formula & case & theory & remark & result \\
\hline
wurtzite-type Al$_{0.67}$Sc$_{0.33}$N(0001) capacitor with Rh-terminated RhAl(001) electrodes at zero bias & 8 cation planes thick, ordered alloy with zigzag chains of the rarer cation, CsCl-type RhAl strained to fit the film, abrupt single-domain model, at the interface that the polarization points toward & r²SCAN+rVV10 & not checked against measurements; the electrode is strained by up to 5.3% & distance between the film's outermost cation plane and the first electrode plane 2.03 Å; out-of-plane buckling of the electrode's atomic layer adjacent to the film 0.15 Å; total Bader charge in the interface-side half of the electrode slab -4.78 e/nm²; average Bader charge of the film's outermost N atoms -2.14 e; maximum N–cation rumpling at the film's termination (positive for N outward) -0.36 Å \\
In$_2$O$_3$ with an amorphous structure & O atom (bonded to 3 In; 3.18 Å from the defect) at an O vacancy holding two H (charge +2; as one H on metal and a hydroxyl; the missing O was bonded to 4 In; nearest metals In at 1.9 Å, In at 2.2 Å, In at 2.3 Å, In at 2.5 Å and In at 3.7 Å) & r²SCAN & such values missed their lab check; a learned potential made the glass & C_Q(¹⁷O) 4.97 MHz; quadrupole asymmetry parameter η 0.07 \\